zinc monosulfide (ZnS), Mn diffusing interstitially, zinc-blende, doubly positive, unpaired electrons: 5; DFT (r2SCAN) (remark: this method missed its lab check); energy barrier for migration in three dimensions: 0.82 eV